compound  system  theory  remark  result
aqueous oxidation of the Si-Si bond of SiH2-SiH2 in the ring SiH2(SiH2)4 (a cluster model of amorphous silicon) by H2O2  stepwise oxidative pathway, 1 M etchant, 3 added explicit waters  PBE0-D3(BJ)/SMD//B3LYP-D4  this method missed its lab check  overall free-energy barrier ΔG‡ (25 °C, largest climb from the reactants or any earlier minimum) 117.3 kJ/mol; log10 k (Eyring, per bond, k in s⁻¹, 25 °C, 1 M etchant) -7.8
oxidation of the Ge–Ge bond in the germanium cluster model Ge(GeH₃)₃–GeH₃ by ClO⁻ in aqueous solution  concerted oxidation with 3 additional explicit waters, etchant concentration 1 mol L⁻¹  LC-ωPBE-D3(BJ)/SMD//B3LYP-D4  this method missed its lab check; only the oxidant's O transfer was searched, and its Cl transfer may be much faster; ωB97M-V's barriers for Ge and SiGe are far above those from measured etch rates  overall free-energy barrier ΔG‡ (25 °C, largest climb from the reactants or any earlier minimum) 139.8 kJ/mol; log10 k (Eyring, per bond, k in s⁻¹, 25 °C, 1 M etchant) -11.7
Si(OH)₃-OH(aq) hydrolysis via Si–O scission  associative path, 1 extra explicit water, pure water  ωB97M-V/C-PCM//B3LYP-D4  this method missed its lab check  overall free-energy barrier ΔG‡ (25 °C, largest climb from the reactants or any earlier minimum) 108.1 kJ/mol; log10 of the Eyring rate constant per bond (s⁻¹) in pure water at 25 °C -6.1
aqueous oxidation of the Si-Si bond of Si(OH)3-SiH2CH3 (a cluster model of carbon-doped silicon) by H2O2  alternative path (not the lowest found) via multi-step oxidation, 3 extra explicit waters, 1 M etchant  PBE0-D3(BJ)/SMD//B3LYP-D4  this method missed its lab check  overall free-energy barrier ΔG‡ (25 °C, largest climb from the reactants or any earlier minimum) 91.8 kJ/mol
F⁻-induced cleavage of the Si-C bond of SiF₃-C₂H₅ in water (cluster model of an as-deposited or plasma-treated low-k film)  3 additional explicit H₂O, etchant at 1 mol L⁻¹, alternative pathway (associative) rather than the lowest found  ωB97M-V/SMD//B3LYP-D4  this method missed its lab check  overall free-energy barrier ΔG‡ (25 °C, largest climb from the reactants or any earlier minimum) 142.4 kJ/mol
aqueous-phase hydrolysis of the Si–C linkage in Si(OSiH₃)₂(OH)-CH₃, a cluster mimicking a low-dielectric-constant organosilicate, with the assistance of NH₃  3 additional explicit H₂O, etchant at 1 mol L⁻¹, associative reaction path  PBE0-D3(BJ)/SMD//B3LYP-D4  this method missed its lab check  overall free-energy barrier ΔG‡ (25 °C, largest climb from the reactants or any earlier minimum) 159.2 kJ/mol; log10 k (Eyring, per bond, k in s⁻¹, 25 °C, 1 M etchant) -15.1
H₃PO₄-mediated Zr–O bond scission in the ZrO₂ model cluster Zr(OH)F₂-OZr(OH)₃ in water  3 extra explicit H2O, [etchant] = 1 M, incoming ligand coordinates to the metal first  r²SCAN-D4/SMD//B3LYP-D4  this method missed its lab check; the metal has fewer neighbors than in many solids, so may react far more easily than its film; the metal may hold too few waters; ωB97M-V's barriers on metals are below measured ones; forms with a further bridge, which can be much lower, were left out  overall free-energy barrier ΔG‡ (25 °C, largest climb from the reactants or any earlier minimum) 50.4 kJ/mol; log10 k (Eyring, per bond, k in s⁻¹, 25 °C, 1 M etchant) 4.0
aqueous-phase hydrolysis of the Si–C linkage in Si(OSiH₃)(OH)₂-CH₃, a cluster mimicking a low-dielectric-constant organosilicate, with the assistance of NH₃  3 additional explicit H₂O, etchant at 1 mol L⁻¹, associative reaction path  ωB97M-V/SMD//B3LYP-D4  this method missed its lab check  overall free-energy barrier ΔG‡ (25 °C, largest climb from the reactants or any earlier minimum) 153.6 kJ/mol; log10 k (Eyring, per bond, k in s⁻¹, 25 °C, 1 M etchant) -14.1; base-10 logarithm of the second-order rate constant per bond in L/(mol·s) from the Eyring equation at 25 °C and infinite dilution -14.1
the aqueous cleavage of the In-O bond of In(OH)2(H2O)-OSn(OH)3 (a cluster model of an oxide of In, Ga, Zn or Sn, such as IGZO or ITO) by H2O2 (keeping its O-O bond)  3 further explicit waters, etchant at 1 mol/L, a path on which the metal first binds the new group  PBE0-D3(BJ)/SMD//B3LYP-D4  this method missed its lab check; the metal has fewer neighbors than in many solids, so may react far more easily than its film; the metal may hold too few waters; ωB97M-V's barriers on metals are below measured ones; forms with a further bridge, which can be much lower, were left out  overall free-energy barrier ΔG‡ (25 °C, largest climb from the reactants or any earlier minimum) 52.7 kJ/mol; log10 k (Eyring, per bond, k in s⁻¹, 25 °C, 1 M etchant) 3.6
the aqueous cleavage of the Si-O bond of Si(OH)3-OSiH3 (a cluster model of SiO2) by H3PO4  2 further explicit waters, etchant at 1 mol/L, associative path  r²SCAN-D4/SMD//B3LYP-D4  this method missed its lab check  overall free-energy barrier ΔG‡ (25 °C, largest climb from the reactants or any earlier minimum) 60.5 kJ/mol; log10 k (Eyring, per bond, k in s⁻¹, 25 °C, 1 M etchant) 2.2
the aqueous cleavage of the Si-H bond of SiH(NH2)2-H (a cluster model of hydrogen-rich nitride or polysilazane) by water  3 further explicit waters, in pure water, associative path  LC-ωPBE-D3(BJ)/SMD//B3LYP-D4  this method missed its lab check; another path, with a much lower barrier, may be taken instead  overall free-energy barrier ΔG‡ (25 °C, largest climb from the reactants or any earlier minimum) 69.9 kJ/mol; log10 of the Eyring rate constant per bond (s⁻¹) in pure water at 25 °C 0.5
Ge-Si bond breaking by NH₂O⁻(aq) in SiGe modeled as a Ge(SiH₃)₂(OH)-SiH₃ cluster  3 additional explicit water molecules, 1 M etchant, direct pathway without an adduct, not the lowest path found  r²SCAN-D4/SMD//B3LYP-D4  this method missed its lab check; ωB97M-V's barriers for Ge and SiGe are far above those from measured etch rates  overall free-energy barrier ΔG‡ (25 °C, largest climb from the reactants or any earlier minimum) 93.5 kJ/mol
aqueous cleavage of the Si-Ge bond of Si(OH)-Ge at a corner of a ten-atom cage cut from silicon and capped with H, as on a (111) face, with Si elsewhere (a cluster model of SiGe) by HF2⁻  3 additional explicit H₂O, etchant at 1 mol L⁻¹, alternative pathway (associative) rather than the lowest found  r²SCAN-D4/SMD//B3LYP-D4  this method missed its lab check; ωB97M-V's barriers for Ge and SiGe are far above those from measured etch rates  overall free-energy barrier ΔG‡ (25 °C, largest climb from the reactants or any earlier minimum) 51.0 kJ/mol
Si–N bond scission by NH₄⁺/HF₂⁻ in water for the Si(NH₂)(OH)₂-NH₂ cluster model of silicon nitride  3 extra explicit H2O, [preassociated etchant] = 1 M, associative mechanism  ωB97M-V/SMD//B3LYP-D4  this method missed its lab check; ωB97M-V's Si-N barriers are far below those from measured etch rates  overall free-energy barrier ΔG‡ (25 °C, largest climb from the reactants or any earlier minimum) 24.6 kJ/mol; log10(k_Eyring/s⁻¹) per bond at 25 °C with 1 mol/L pre-associated etchant 8.5
aqueous cleavage of the Si-C bond of Si(OH)₃-C₂H₅ (a cluster model of a low-k film, as made or after a plasma) by HF₂⁻  3 additional explicit H₂O, etchant at 1 mol L⁻¹, associative reaction path  ωB97M-V/SMD//B3LYP-D4  this method missed its lab check  overall free-energy barrier ΔG‡ (25 °C, largest climb from the reactants or any earlier minimum) 156.0 kJ/mol; log10 k (Eyring, per bond, k in s⁻¹, 25 °C, 1 M etchant) -14.5; base-10 logarithm of the second-order rate constant per bond in L/(mol·s) from the Eyring equation at 25 °C and infinite dilution -14.5
Si-C bond breaking by the HF/H₃O⁺ pair in the water-solvated Si(OSiH₃)(OH)₂-CH₃ cluster model of a low-dielectric-constant organosilicate  3 extra explicit H2O, [preassociated etchant] = 1 M, associative mechanism  PBE0-D3(BJ)/SMD//B3LYP-D4  this method missed its lab check  overall free-energy barrier ΔG‡ (25 °C, largest climb from the reactants or any earlier minimum) 158.7 kJ/mol; log10(k_Eyring/s⁻¹) per bond at 25 °C with 1 mol/L pre-associated etchant -15.0
aqueous cleavage of the Si-Ge bond of Si(OH)-Ge at a corner of a ten-atom cage cut from silicon and capped with H, as on a (111) face, with Si elsewhere (a cluster model of SiGe) by OH⁻  3 additional explicit H₂O, etchant at 1 mol L⁻¹, alternative pathway (associative) rather than the lowest found  LC-ωPBE-D3(BJ)/SMD//B3LYP-D4  this method missed its lab check; ωB97M-V's barriers for Ge and SiGe are far above those from measured etch rates  overall free-energy barrier ΔG‡ (25 °C, largest climb from the reactants or any earlier minimum) 65.8 kJ/mol
the aqueous cleavage of the Si-N bond of Si(NH2)2(OH)-N(SiH3)2 (a cluster model of silicon nitride) by HF2⁻ with NH4⁺  3 further explicit waters, etchant at 1 mol/L, its parts already together, an alternative to the lowest path found, associative path  PBE0-D3(BJ)/SMD//B3LYP-D4  this method missed its lab check; ωB97M-V's Si-N barriers are far below those from measured etch rates  overall free-energy barrier ΔG‡ (25 °C, largest climb from the reactants or any earlier minimum) 86.0 kJ/mol
water-induced Si–O bond scission in aqueous Si(OH)₃-OSi(OH)₂F (a molecular model of SiO₂)  model with 3 extra explicit waters, reacting associatively in pure water  ωB97M-V/SMD//B3LYP-D4  this method missed its lab check  overall free-energy barrier ΔG‡ (25 °C, largest climb from the reactants or any earlier minimum) 76.0 kJ/mol; log10 of the Eyring rate constant per bond (s⁻¹) in pure water at 25 °C -0.5
the aqueous cleavage of the Sc-N bond of ScF2(H2O)-NHSc(OH)2(H2O) (a cluster model of ScN) by acid hydrolysis with H3O⁺  3 further explicit waters, etchant at 1 mol/L, hydrolysis  PBE0-D3(BJ)/SMD//B3LYP-D4  this method missed its lab check; the metal has fewer neighbors than in many solids, so may react far more easily than its film; the metal may hold too few waters; ωB97M-V's barriers on metals are below measured ones; forms with a further bridge, which can be much lower, were left out  overall free-energy barrier ΔG‡ (25 °C, largest climb from the reactants or any earlier minimum) 49.7 kJ/mol; log10 k (Eyring, per bond, k in s⁻¹, 25 °C, 1 M etchant) 4.1
H₃PO₄-mediated Ga–O bond scission in the Ga₂O₃ model cluster Ga(OH)₂(H₂O)-OGa(OH)₂(H₂O) in water  3 extra explicit H2O, [etchant] = 1 M, incoming ligand coordinates to the metal first  LC-ωPBE-D3(BJ)/SMD//B3LYP-D4  this method missed its lab check; the metal has fewer neighbors than in many solids, so may react far more easily than its film; the metal may hold too few waters; ωB97M-V's barriers on metals are below measured ones; forms with a further bridge, which can be much lower, were left out  overall free-energy barrier ΔG‡ (25 °C, largest climb from the reactants or any earlier minimum) 21.9 kJ/mol; log10 k (Eyring, per bond, k in s⁻¹, 25 °C, 1 M etchant) 9.0
Ti–N bond cleavage in TiF₃-NH₂ (a cluster model of an oxidized titanium nitride surface) by HCl in aqueous solution  3 additional explicit water molecules, 1 M preassociated etchant, incoming ligand binds to the metal first  LC-ωPBE-D3(BJ)/SMD//B3LYP-D4  this method missed its lab check; the metal has fewer neighbors than in many solids, so may react far more easily than its film; the metal may hold too few waters; ωB97M-V's barriers on metals are below measured ones  overall free-energy barrier ΔG‡ (25 °C, largest climb from the reactants or any earlier minimum) 65.4 kJ/mol; log10(k_Eyring/s⁻¹) per bond at 25 °C with 1 mol/L pre-associated etchant 1.3
aqueous scission of the silicon–germanium bond in SiH(GeH₃)(OH)-GeH₃ (a molecular model for SiGe) by HF in the presence of H₃O⁺  3 extra explicit H2O, [preassociated etchant] = 1 M, associative mechanism  ωB97M-V/SMD//B3LYP-D4  this method missed its lab check; ωB97M-V's barriers for Ge and SiGe are far above those from measured etch rates  overall free-energy barrier ΔG‡ (25 °C, largest climb from the reactants or any earlier minimum) 90.5 kJ/mol; log10(k_Eyring/s⁻¹) per bond at 25 °C with 1 mol/L pre-associated etchant -3.1
Ge-Si bond breaking by OH⁻(aq) in SiGe modeled as a Ge(SiH₃)(OH)₂-SiH₃ cluster  6 additional explicit H₂O, etchant at 1 mol L⁻¹, associative reaction path  PBE0-D3(BJ)/SMD//B3LYP-D4  this method missed its lab check; ωB97M-V's barriers for Ge and SiGe are far above those from measured etch rates  overall free-energy barrier ΔG‡ (25 °C, largest climb from the reactants or any earlier minimum) 75.5 kJ/mol; log10 k (Eyring, per bond, k in s⁻¹, 25 °C, 1 M etchant) -0.4